Computed values

[DFT-r2SCAN] Mg8Ca3Sr in R3m, No. 160: interband ε2 (0.5 eV) = 60, interband ε2 (0.75 eV) = 51, interband ε2 (1 eV) = 43, interband ε2 (1.25 eV) = 23, interband ε2 (1.5 eV) = 12, interband ε2 (2 eV) = 4.4
[DFT-r2SCAN] TaScGe in P4/nmm, No. 129: interband ε2 (0.5 eV) = 30, interband ε2 (0.75 eV) = 23, interband ε2 (1 eV) = 19, interband ε2 (1.25 eV) = 19, interband ε2 (1.5 eV) = 21, interband ε2 (2 eV) = 21
[DFT-r2SCAN] TaHf4N4 in I4/m, No. 87: interband ε2 (0.5 eV) = 35, interband ε2 (0.75 eV) = 41, interband ε2 (1 eV) = 44, interband ε2 (1.25 eV) = 41, interband ε2 (1.5 eV) = 29, interband ε2 (2 eV) = 21
[DFT-r2SCAN] Cu3Au2Zn6 in Imm2: interband ε2 (0.5 eV) = 111, interband ε2 (0.75 eV) = 74, interband ε2 (1 eV) = 34, interband ε2 (1.25 eV) = 22, interband ε2 (1.5 eV) = 17, interband ε2 (2 eV) = 13
[DFT-r2SCAN] InNi3 in I4/mmm, No. 139: interband ε2 (3 eV) = 7.9, interband ε2 (5 eV) = 9.4
[DFT-r2SCAN] LaTaNbRu2 in I-4m2: interband ε2 (3 eV) = 21, interband ε2 (5 eV) = 14
[DFT-r2SCAN] InAu6O8Cl in Fm-3m, No. 225: interband ε2 (0.5 eV) = 21, interband ε2 (0.75 eV) = 7.3, interband ε2 (1 eV) = 2.5, interband ε2 (1.25 eV) = 1.5, interband ε2 (1.5 eV) = 1.5, interband ε2 (2 eV) = 1.5
[DFT-r2SCAN] Pt3Pd4Mo in Pmmn, No. 59: interband ε2 (0.5 eV) = 124, interband ε2 (0.75 eV) = 103, interband ε2 (1 eV) = 82, interband ε2 (1.25 eV) = 73, interband ε2 (1.5 eV) = 71, interband ε2 (2 eV) = 38
[DFT-r2SCAN] Ga5Ag4Ca2 in Immm, No. 71: interband ε2 (0.5 eV) = 72, interband ε2 (0.75 eV) = 64, interband ε2 (1 eV) = 44, interband ε2 (1.25 eV) = 36, interband ε2 (1.5 eV) = 27, interband ε2 (2 eV) = 18
[DFT-r2SCAN] Li3Pd4Ge in I4/mmm: interband ε2 (0.5 eV) = 64, interband ε2 (0.75 eV) = 44, interband ε2 (1 eV) = 36, interband ε2 (1.25 eV) = 28, interband ε2 (1.5 eV) = 21, interband ε2 (2 eV) = 16
[DFT-r2SCAN] Ta6AlSi in Pm-3: interband ε2 (0.5 eV) = 77, interband ε2 (0.75 eV) = 47, interband ε2 (1 eV) = 23, interband ε2 (1.25 eV) = 25, interband ε2 (1.5 eV) = 34, interband ε2 (2 eV) = 23
[DFT-r2SCAN] Os3Pu5 in I4/mcm, No. 140: interband ε2 (3 eV) = 22, interband ε2 (5 eV) = 11
[DFT-r2SCAN] SmNi2Si2 in I4/mmm: interband ε2 (0.5 eV) = 57, interband ε2 (0.75 eV) = 36, interband ε2 (1 eV) = 19, interband ε2 (1.25 eV) = 14, interband ε2 (1.5 eV) = 12, interband ε2 (2 eV) = 9.1
[r2SCAN+rVV10] As2Se in P-3m1, No. 164: interband ε2 (0.5 eV) = 19, interband ε2 (0.75 eV) = 14, interband ε2 (1 eV) = 15, interband ε2 (1.25 eV) = 16, interband ε2 (1.5 eV) = 21, interband ε2 (2 eV) = 32
[DFT-r2SCAN] Sn4InMg5 in P4/mmm, No. 123: interband ε2 (0.5 eV) = 49, interband ε2 (0.75 eV) = 21, interband ε2 (1 eV) = 7.6, interband ε2 (1.25 eV) = 2.7, interband ε2 (1.5 eV) = 1.3, interband ε2 (2 eV) = 2.2
[DFT-r2SCAN] IrRu3La2 in R-3m, No. 166: interband ε2 (3 eV) = 17, interband ε2 (5 eV) = 9.9